When a Ru-on-Hf substitution (Ru$_\text{Hf}$) in polar orthorhombic hafnium(IV) oxide (space group #29) is calculated with DFT-HSE06, the r$_{min}$(Ru–O), charge state q = 0 is 1.93 Å, the distance of the Ru atom from the lattice site, charge 0 is 0.27 Å, the r$_{min}$(Ru–O), charge state q = -1 is 2.00 Å, the distance of the Ru atom from the lattice site, charge -1 is 0.26 Å, the r$_{min}$(Ru–O), charge state q = -2 is 2.07 Å and the distance of the Ru atom from the lattice site, charge -2 is 0.43 Å.